{"compound": "RbLiAgBr3", "space_group": "P21/m", "method": "r²SCAN+rVV10", "zz component of the Rb electric-field-gradient tensor in its principal axis system [×10²¹ V/m²]": -1.36, "asymmetry parameter η of the Rb EFG tensor": 0.40, "magnitude of the Rb quadrupole coupling constant [MHz]": 4.38, "highest nuclear quadrupole resonance frequency of rubidium [MHz]": 2.25, "zz component of the Li electric-field-gradient tensor in its principal axis system [×10²¹ V/m²]": 0.04, "asymmetry parameter η of the Li EFG tensor": 0.40}
{"compound": "Ca3Mn2V3O12", "space_group": "Ia-3d", "method": "HSE06", "computed band gap E_g [eV]": 0.00}
{"compound": "Sn2Ni", "space_group": "Cmce", "method": "r²SCAN", "computed electronic band gap E_g with SOC included [eV]": 0.00}
{"compound": "Rb3Nd2HoTe6", "space_group": "C2/m", "method": "r²SCAN+rVV10", "average Bader volume of Rb [Å^3]": 29.8, "average Bader volume of Nd [Å^3]": 21.6, "average Bader volume of Ho [Å^3]": 17.8, "average Bader volume of Te [Å^3]": 51.0}